Calculated properties

Quantum ESPRESSO (PBE, equivalent core) run on F–Si–(μ-O)–Si(CH2)(O)–F dimer configuration with +1% applied strain finished: O 1s shift = -0.06 eV, Si 2p shift of the right atom = 3.29 eV
VASP (PBE, initial state) run on H3CO–Si(O)(O)–CH2–Si–Br dimers at +1% strain finished: O 1s shift = -0.32 eV, Si 2p shift of the left atom = 1.37 eV, Si 2p shift of the right atom = 0.37 eV